{"formula": "MnLaSi2(061) slab", "sg": "Cmcm, orthorhombic", "xc": "r2SCAN meta-GGA", "electron work function [eV]": 3.6}
{"formula": "Co2GeAs(100) slab", "sg": "P2_1/c, monoclinic", "case": "no spin", "xc": "GGA-PBEsol", "electron work function [eV]": 4.8}
{"formula": "SnAl3Ca2", "sg": "R-3m, rhombohedral", "xc": "r2SCAN meta-GGA", "modulus of rigidity [GPa]": 38, "Young's modulus of elasticity [GPa]": 93}
{"formula": "ilmenite-type magnesium metagermanate", "sg": "R-3, rhombohedral", "xc": "HSE06 with spin-orbit coupling where it matters, at 300 K", "m*_DOS,e (HSE06) [m₀]": 0.36}
{"formula": "Nb3HfC4", "sg": "Pm-3m, cubic", "xc": "r2SCAN meta-GGA", "V/N [Å3/atom]": 12}
{"formula": "PrY3S6", "sg": "P21/m", "case": "(100) surface", "xc": "r²SCAN+rVV10", "surface energy γ [J m⁻²]": 1.0}
{"formula": "CsFeSiO4", "sg": "Pna21", "case": "gap: HSE06, wavelength: 589, thickness: 500", "xc": "r²SCAN with independent particles and HSE06's gap, at 589 nm", "real part of the refractive index at 589 nm (provided the direct gap exceeds the photon energy)": 1.70, "refractive-index anisotropy Δn at 589 nm (when below the direct energy gap)": 0.013}
{"formula": "Mg3Bi2Te", "sg": "C2/m", "xc": "Meep, on r²SCAN+rVV10", "extinction ratio of the wire-grid polariser at a wavelength of 193 nm [dB]": 12.7, "transmission of the wire grid at 193 nm [%]": 29}